Calculated properties

Crystal, Symmetry, System, Functional, Remark, Result
triclinic C8H12O4, #2, -, r2SCAN0, -, computed smallest direct gap 6.050 eV
hexagonal neptunium tribromide, #176, under biaxial strain of +1.6% in the (0001) plane, CHGNet 0.3.0 (machine-learned potential), doubtful: it relaxed to a cell whose proportions differ from the given one's by over 8%, "energy relative to the unstrained cell 0.651 meV/atom; mean in-plane stress, positive in tension 0.176 GPa"